First-principles data

DFT (r2SCAN) predicts that Pd migration by the vacancy mechanism in Ta2C (P-3m1) (on Ta's site, paired with a vacancy of Ta) (remark: not checked against measurements; activation energies built on it missed their lab check) has a migration energy in the (001) plane of 3.43 eV, an upper limit on the migration energy for diffusion in all three dimensions of 4.94 eV and an E_saddle,max (solute hops) − E_min (solute–vacancy pair) of 2.54 eV.
r²SCAN on HSE06 geometries gives C on N's site next to Zr on Al's site in wurtzite AlN (P63mc) (charge -1, spin 1/2, about Cs symmetry, nucleus: N with 4 Al at 1.89 to 1.91 Å, 3.52 Å from the atom with the most spin) an e²Qq/h (¹⁴N) of -0.16 MHz and a local spin population from Voronoi analysis of 0.021 electrons.
DFT (r2SCAN) gives Ba-doped antipolar orthorhombic Pbca Hf0.5Zr0.5O2 with 3.12% Ba on the cation sites and 1.56% charge-compensating O vacancies on the O sites (clamped to the polar phase's (111) plane at +2% biaxial strain, in its own lowest orientation, one quasi-random Zr16Hf15BaO63 cell) (remark: not checked against measurements) a pseudocubic short-axis length of 5.094 Å, an intermediate pseudocubic lattice parameter of 5.151 Å and a largest of the three pseudocubic cell lengths of 5.322 Å.
DFT (PBEsol) predicts that the cobalt impurity atom on the (0001) facet of elemental ruthenium (P63/mmc) (unreconstructed, with the B step (close-packed, with a triangular microfacet), on the vicinal (01-19) surface with terraces 10.5 Å wide on average, between A and B steps in turn, one Co per 8.1 Å of step, with Co attached to the step as an adatom) has a height relative to the unrelaxed step edge of -0.32 Å, a lateral position relative to the bulk-terminated step edge (lower-terrace side positive) of 2.22 Å and a minimum Co-Ru distance of 2.36 Å.
r²SCAN+rVV10 predicts that a Hf atom (in C12H33HfN4; bonded to 4 N, and to 2 O of the surface) of reacted Hf(NEtMe)4 (turned into C12H33HfN4 (with H from the slab, on Hf and O)) on hydroxylated m-HfO2(-111) with 2.3 terminal OH, 2.3 bridging OH and 2.3 H2O per nm² (coverage 0.76 per nm²) (remark: other products may be lower) has a d_min(Hf–N) of 2.09 Å, a d_max(Hf–N) of 2.46 Å, a minimum adsorbate–substrate bond length d(Hf–O) of 2.15 Å, a longest Hf–O bond length to the surface of 2.18 Å and a z coordinate relative to the highest non-hydrogen atom of the slab without adsorbate of 1.3 Å.
TASK on r²SCAN geometries gives heavily zinc-doped 3C-SiC (F-43m, doping concentration 3.0×10²¹ cm⁻³, 6.25% C-site substitution) (periodic array of neutral dopants, at the undoped r2SCAN lattice, no spin-orbit coupling) (remark: not checked against measurements; the valence band edge is ill-defined) a calculated centroid of the majority-spin Zn p-derived in-gap level, measured from the valence band maximum of 1.22 eV, a calculated E_min − E_VBM of the majority-spin Zn p in-gap band of 0.80 eV, a calculated top of the majority-spin Zn p impurity band in the band gap, measured from the valence band maximum of 1.66 eV, a majority-spin Zn p gap-state occupancy of 100 % and a Zn projection of the majority-spin Zn p-like in-gap band of 29 %.
HSE06 on r²SCAN+rVV10 geometries predicts that monolayer α-In2Se3-type Al2SSe2 whose planes run Se, Al, S, Al, Se from the bottom (relaxed from a polar start, fourfold metal below and sixfold above) (remark: not checked against measurements) has a Γ-point valence band edge referenced to the upper vacuum level of -7.128 eV and an E_CBM(M) − E_vac (top side) of -4.698 eV.
r²SCAN on HSE06 geometries predicts that a defect pair of carbon on the oxygen site and germanium on the aluminum site in alpha-aluminum(III) oxide (charge +1, spin 1, about C1 symmetry) (remark: such values missed their lab check; not corrected for spin contamination) has an electron spin dipole-dipole part of the fine-structure parameter D of 22432 MHz and a magnitude of the transverse zero-field splitting from dipolar spin-spin coupling alone of 231 MHz.
r²SCAN ΔSCF predicts that an O atom (neighbours Ga at 1.81 Å (which has 4 O), Ga at 1.91 Å (5 O), Zn at 1.93 Å (4 O); 3.1 Å from the defect) at interstitial H (charge -1; as H on metal; nearest metals Ga at 1.6 Å, Zn at 1.8 Å, Zn at 3.0 Å, Ga at 3.4 Å and Ga at 3.4 Å) in amorphous oxide of Ga and Zn in the atomic ratio 2:1 (remark: not checked against measurements; a learned potential made the glass; usually not the lowest form at this charge; without the cell's charged background, about 0.2 eV higher per unit of positive charge) has a core-electron binding energy shift ΔCEBE of O 1s from the O mean in the defect-free film of -0.38 eV.
rev-vdW-DF2//r²SCAN+rVV10 predicts that the reaction Ni(CO)4 → Ni(CO)3* + CO* (dissociative adsorption) on pristine Pt(111) surface (1.07 nm² cell) (remark: r2SCAN+rVV10 missed its lab check on barriers; its electronic state is in doubt) has a ΔE‡ (from the adsorbed state) of 0.04 eV, a saddle-point energy relative to the separated reactants of -2.74 eV and a reverse activation barrier E_a(rev) of 0.32 eV.
r²SCAN+rVV10 gives an adsorbed Ir monomer at a type-B step (triangular microfacet) on Hf(0001) (remark: the adatom is metastable, as it's lower once it enters or rearranges the surface; the slab's magnetism may be an artefact) an adatom energy at the step bottom relative to the terrace of -0.828 eV.
PBE0-D3(BJ)//ωB97X-D3(BJ) predicts that the gas-phase dissociative electron attachment e⁻ + GaCl2(hfac) → GaCl2⁻ + hfac (hfac: hexafluoroacetylacetonato) (remark: not checked against measurements) has a 0 K thermochemical threshold energy of 1.32 eV.